HgHfO3 [R-3, #148], at 6 GPa | HSE06@PBE | computed smallest direct gap: 3.312 eV
orthorhombic zinc silicon nitride | HSE06 | computed smallest direct gap: 5.187 eV | hole mass (harmonic mean over directions): 1.079 m_e
NaTaI6 [C2/m, #12] | HSE06+D3 | computed smallest direct gap: 1.847 eV
C12H4Br4O2 [P2_1/c, #14], at 4 GPa | r2SCAN+D3(BJ) | computed smallest direct gap: 1.012 eV
Lu3YO6 [R-3, #148] | HSE06 | computed smallest direct gap: 5.473 eV
CdZnSnO4 [P2/m, #10] | r²SCAN | computed smallest direct gap: 1.350 eV
C7H7BrN2S [P-1], at 2 GPa | DD-RSH-CAM | computed smallest direct gap: 5.615 eV
C2H6N10O2 [P-1, #2] | HSE06+D3 | computed smallest direct gap: 4.743 eV
C6H11NO2 [P-1, #2] | r2SCANh | computed smallest direct gap: 6.281 eV
C9H7P3 [P-1, #2], +2% biaxial strain in the (001) plane, other dimensions held | DD-RSH-CAM | computed smallest direct gap: 2.875 eV
LaAlSe2 [Cm, #8], at 1.5 GPa | evGW0@r2SCAN (remark: doubtful) | computed smallest direct gap: 1.948 eV
KIn3As2Se2 [P-4m2, #115] | HSE06 | computed smallest direct gap: 1.109 eV